Formula  Space group  Theory  Mean Bader atomic volume of lanthanum [Å³]  Mean Bader atomic volume of nickel [Å³]  Mean Bader atomic volume of arsenic [Å³]  Mean Bader atomic volume of phosphorus [Å³]
La2Ni4As3P  P-4m2  r²SCAN  20.0  12.9  19.2  17.2